DFT results

Ru4Rh2CoCuAl8 in Cmmm
functional: WC
remark: doubtful: it includes the strain energy of another functional's geometry
formation energy: -0.73 eV per atom

Na4AgInH8 in Cmmm
functional: PET-OMAD-S (machine-learned potential)
formation energy: 0.10 eV per atom

CuTaTe3 in Amm2
functional: DFT (PBE)
remark: doubtful: it includes the strain energy of another functional's geometry
formation energy: 0.10 eV per atom

LaPt2GePb in Pmm2
functional: DFT (PBEsol)
formation energy: -0.71 eV per atom

PFeNi2O6 in R3
functional: DFT (PBE)
formation energy: -1.17 eV per atom

TiBiRu2O6 in R3
functional: DFT (PBEsol)
formation energy: -1.47 eV per atom

InAgSi2O6 in I-42m
functional: SevenNet-0 (machine-learned potential)
formation energy: -1.70 eV per atom

Ge4S2SeTe in Cm
functional: rev-vdW-DF2
formation energy: -0.25 eV per atom

Ag3In4Sb in Pm
functional: DFT (PBE)
formation energy: 0.04 eV per atom

Bi4Te2Se in R-3m
functional: DFT (PBE)
remark: doubtful: it includes the strain energy of another functional's geometry
formation energy: -0.20 eV per atom

GaAlAsSb in Pmm2
functional: r²SCAN+rVV10
formation energy: -0.33 eV per atom

CdZnSi4O10 in Amm2
functional: vdW-DF-cx
remark: doubtful: it includes the strain energy of another functional's geometry
formation energy: -2.27 eV per atom

ordered InSe0.5S0.5 in P-6m2
functional: r²SCAN+D3(BJ)
remark: doubtful: it includes the strain energy of another functional's geometry
formation energy: -0.71 eV per atom

Ag5PBr2 in R-3m
functional: DFT (PBE)
remark: doubtful: it includes the strain energy of another functional's geometry
formation energy: -0.04 eV per atom

Cs2Zn3N2Te in P6/mmm
functional: PBE+D3(BJ)
formation energy: -0.11 eV per atom

HgZn5Te6 in Cm
functional: PET-MAD-S 1.6 (machine-learned potential)
formation energy: -0.53 eV per atom

Sc3In2N5 in C2/m
functional: DFT (PBE)
formation energy: -0.99 eV per atom

ordered Si2.5Ge0.5C2 in R3m
functional: MACE-MPA-0 (machine-learned potential)
formation energy: -0.05 eV per atom

Mg4Zn3O7 in R-3m
functional: DFT (PBE)
formation energy: -2.08 eV per atom

Y2FeCoO6 in P21/c
functional: PBE+U
formation energy: -2.77 eV per atom

K2TaSbO6 in Fm-3m
functional: AM05
formation energy: -2.08 eV per atom

La2CdGeO6 in P4/mmm
functional: DFT (PBE)
formation energy: -2.12 eV per atom

W3PtS8 in P-6m2
functional: DFT-LDA
remark: doubtful: it includes the strain energy of another functional's geometry
formation energy: -0.80 eV per atom

RhCoCuAl in F-43m
functional: DFT (PBEsol)
formation energy: -0.32 eV per atom

Ag3Cu3Sn2 in Pmm2
functional: PBE+D3
remark: doubtful: it includes the strain energy of another functional's geometry
formation energy: -0.02 eV per atom

ordered Ge0.875Sn0.125 in Amm2
functional: MACE-MPA-0 (machine-learned potential)
formation energy: 0.03 eV per atom

CaO
functional: r²SCAN+D3(BJ)
formation energy: -3.27 eV per atom
experimental value: formation enthalpy = -635.5 kJ/mol (NaCl type)

SnSiSSe3 in P3m1
functional: PBE+D3(BJ)
formation energy: -0.37 eV per atom

rock-salt PbSe in Fm-3m, started as rocksalt
functional: rev-vdW-DF2
formation energy: -0.58 eV per atom
experimental value: formation enthalpy = -102.9 kJ/mol, or -0.5332 eV/atom (298 K)

MgGe2SnTe5 in P3m1
functional: DFT (PBE)
remark: doubtful: it includes the strain energy of another functional's geometry
formation energy: -0.22 eV per atom

ordered MgS0.2Se0.8 in I-4m2
functional: WC
formation energy: -1.31 eV per atom

KCuMoN2 in P-4m2
functional: DFT (PBE)
remark: doubtful: it includes the strain energy of another functional's geometry
formation energy: 0.06 eV per atom